Simulation summary

Formula & System & Functional & Remark & Standard reduction potential vs SHE [V] \\
\hline
aqueous half-reaction [GeCl(OH)3] + 2 H⁺ + 2 e⁻ ⇌ [GeCl(OH)(H2O)] + H2O & - & ωB97M-V/SMD//B3LYP-D4 with 12 explicit outer waters & the method's mean absolute error on like measurements is 0.19 V & -0.17 \\
reduction of aqueous [GeCl₂(OH)₂(H₂O)] by 2 electrons and 2 H⁺ to give [GeCl₂(H₂O)] and 2 H₂O & - & ωB97M-V/C-PCM//B3LYP-D4 with no outer waters & the same calculation in ωB97M-V/SMD missed its lab check & -0.01 \\
1e⁻ reduction of aqueous [Fe(CN)₂(H₂O)₄]⁺ & ligand, in any protonation state: cyanide & r²SCAN-D4/SMD//B3LYP-D4 with no outer waters and a literature proton hydration energy & the same calculation in ωB97M-V/SMD missed its lab check; the method's mean absolute error on like measurements is 0.26 V & 0.67 \\
half-cell reaction [TiF(OH)₄]⁻(aq) + H₂O + H⁺(aq) + e⁻ ⇌ [TiF(OH)₃(H₂O)₂]⁻(aq) in water & - & PBE0-D3(BJ)/SMD//B3LYP-D4 with no outer waters & the same calculation in ωB97M-V/SMD missed its lab check; the method's mean absolute error on like measurements is 0.38 V & -0.77 \\
aqueous half-reaction [Cu(NH3)(H2O)5]³⁺ + e⁻ ⇌ [Cu(NH3)(H2O)4]²⁺ + H2O & - & ωB97M-V/C-PCM//B3LYP-D4 with no outer waters and a literature proton hydration energy & the same calculation in ωB97M-V/SMD missed its lab check & 4.02 \\
aqueous half-reaction [Fe(C10H12N2O8)(H2O)]⁻ + e⁻ ⇌ [Fe(C10H12N2O8)]²⁻ + H2O & ligand, in any protonation state: ethylenediaminetetraacetate & PBE0-D3(BJ)/SMD//B3LYP-D4 with 12 explicit outer waters & the method's mean absolute error on like measurements is 0.19 V & 0.19 \\
the aqueous half-reaction [TiCl(OH)4(H2O)]⁻ + H⁺ + e⁻ ⇌ [TiCl(OH)3(H2O)2]⁻ & - & PBE0-D3(BJ)/SMD//B3LYP-D4 with 12 explicit outer waters & the method's mean absolute error on like measurements is 0.19 V & -0.15 \\
2+/1+ couple [Cu(C₂H₆O₂)(H₂O)₅]²⁺/[Cu(C₂H₆O₂)(H₂O)₂]⁺ in water, with 3 H₂O released & ligand, in any protonation state: ethylene glycol & r²SCAN-D4/SMD//B3LYP-D4 with no outer waters and a literature proton hydration energy & the same calculation in ωB97M-V/SMD missed its lab check; the method's mean absolute error on like measurements is 0.26 V & 0.26 \\
reduction [Cu(C₉H₆NO)(H₂O)₄]⁺ + e⁻ = [Cu(C₉H₆NO)(H₂O)] + 3 H₂O in aqueous solution & ligand, in any protonation state: 8-hydroxyquinolinate & r²SCAN-D4/SMD//B3LYP-D4 with no outer waters and a literature proton hydration energy & the same calculation in ωB97M-V/SMD missed its lab check; the method's mean absolute error on like measurements is 0.26 V & -0.13 \\
[WF₅(OH)]/[WF₅(OH)]⁻ redox pair in water & - & LC-ωPBE-D3(BJ)/SMD//B3LYP-D4 with no outer waters and a literature proton hydration energy & the same calculation in ωB97M-V/SMD missed its lab check; the method's mean absolute error on like measurements is 0.44 V & 0.57 \\
the aqueous half-reaction [WOF(OH)2(H2O)2] + H⁺ + e⁻ ⇌ [WF(OH)3(H2O)2] & - & LC-ωPBE-D3(BJ)/SMD//B3LYP-D4 with no outer waters & the same calculation in ωB97M-V/SMD missed its lab check; the method's mean absolute error on like measurements is 0.44 V & -0.81 \\
aqueous half-reaction [Ce(C6H5O7)(H2O)5]⁺ + H2O + e⁻ ⇌ [Ce(C6H5O7)(H2O)6] & ligand, in any protonation state: citrate & r²SCAN-D4/SMD//B3LYP-D4 with no outer waters and a literature proton hydration energy & the same calculation in ωB97M-V/SMD missed its lab check; the method's mean absolute error on like measurements is 0.26 V; Ce's f orbital was held fixed, which can move it by several kJ/mol & 0.39 \\
the aqueous half-reaction [WO2F2(OH)(H2O)]⁻ + H⁺ + e⁻ ⇌ [WOF2(OH)2]⁻ + H2O & - & PBE0-D3(BJ)/SMD//B3LYP-D4 with 12 explicit outer waters & the method's mean absolute error on like measurements is 0.19 V & -0.55 \\
1e⁻ reduction of aqueous [Ru(HO₂)₃(H₂O)₃]⁺ & ligand, in any protonation state: peroxide & r²SCAN-D4/SMD//B3LYP-D4 with no outer waters and a literature proton hydration energy & the same calculation in ωB97M-V/SMD missed its lab check; the method's mean absolute error on like measurements is 0.26 V; a structure keeps a stray imaginary mode & 0.04 \\
aqueous half-reaction [WO3F(OH)]²⁻ + H2O + H⁺ + e⁻ ⇌ [WOF(OH)4]²⁻ & - & PBE0-D3(BJ)/SMD//B3LYP-D4 with 12 explicit outer waters & the method's mean absolute error on like measurements is 0.19 V & -0.64 \\
aqueous [WOF(OH)₂(H₂O)₂]/[WF(OH)₄(H₂O)]⁻ redox couple & - & r²SCAN-D4/SMD//B3LYP-D4 with 12 explicit outer waters & the method's mean absolute error on like measurements is 0.30 V & -1.41 \\
the aqueous half-reaction [WO2Cl(OH)2(H2O)]⁻ + H⁺ + e⁻ ⇌ [WOCl(OH)3(H2O)]⁻ & - & ωB97M-V/SMD//B3LYP-D4 with 12 explicit outer waters & the method's mean absolute error on like measurements is 0.19 V & -0.33 \\
2+/1+ couple [Cu(C₃H₄N₂)₃(H₂O)₂]²⁺/[Cu(C₃H₄N₂)₃]⁺ in water, with 2 H₂O released & ligand, in any protonation state: imidazole & LC-ωPBE-D3(BJ)/SMD//B3LYP-D4 with no outer waters and a literature proton hydration energy & the same calculation in ωB97M-V/SMD missed its lab check; the method's mean absolute error on like measurements is 0.44 V & 0.50 \\
aqueous half-reaction [WO2Cl2(OH)2]²⁻ + e⁻ ⇌ [WO3Cl2]³⁻ + H2O & - & ωB97M-V/C-PCM//B3LYP-D4 with no outer waters and a literature proton hydration energy & the same calculation in ωB97M-V/SMD missed its lab check & -2.76 \\
aqueous half-reaction [GeF(OH)3(H2O)] + 2 H⁺ + 2 e⁻ ⇌ [GeF(OH)(H2O)2] + H2O & - & r²SCAN-D4/SMD//B3LYP-D4 with no outer waters & the same calculation in ωB97M-V/SMD missed its lab check; the method's mean absolute error on like measurements is 0.26 V & -0.34 \\
1e⁻ reduction of aqueous [TiF₃(H₂O)₃]⁺ & - & ωB97M-V/C-PCM//B3LYP-D4 with no outer waters and a literature proton hydration energy & the same calculation in ωB97M-V/SMD missed its lab check & 0.56 \\
aqueous half-reaction [As(C2O4)(OH)4]⁻ + 2 e⁻ ⇌ [AsO2(C2O4)]³⁻ + 2 H2O & ligand, in any protonation state: oxalate & r²SCAN-D4/SMD//B3LYP-D4 with no outer waters and a literature proton hydration energy & the same calculation in ωB97M-V/SMD missed its lab check; the method's mean absolute error on like measurements is 0.26 V & -0.54 \\
the aqueous half-reaction [VCl5(H2O)] + e⁻ ⇌ [VCl5(H2O)]⁻ & - & ωB97M-V/SMD//B3LYP-D4 with 12 explicit outer waters & the method's mean absolute error on like measurements is 0.19 V; a species often fell apart among outer waters & 2.73 \\
[VOF(OH)(H₂O)₃]/[VF(OH)₃(H₂O)]⁻ + H₂O couple in water & - & ωB97M-V/C-PCM//B3LYP-D4 with no outer waters and a literature proton hydration energy & the same calculation in ωB97M-V/SMD missed its lab check & 0.13 \\